Simulation summary

Tb2AgZn [P4/mmm] | r2SCAN+rVV10 | formation energy: -0.4 eV/atom
Ni3Se8 [R-3] | r2SCAN+rVV10 | formation energy: -0.3 eV/atom
ZnHgMg14O16 [P4/mmm, No. 123] | HSE06 | formation energy: -2.5 eV/atom
TiZrS6 [Pm, No. 6] | HSE06+D3 | formation energy: -1.3 eV/atom
ScF3 [Pm-3m, No. 221] | r2SCAN | formation energy: -4.3 eV/atom; vs experiment: formation enthalpy = -1629.2 kJ/mol, or -4.2214 eV/atom (298 K)
Ni2LaAsN [Cmcm, No. 63] | r2SCAN | formation energy: -0.8 eV/atom
Cu2MgSiSe3S [Cm] | r2SCAN | formation energy: -0.7 eV/atom
SnPdSe [P213, No. 198] | r2SCAN | formation energy: -0.5 eV/atom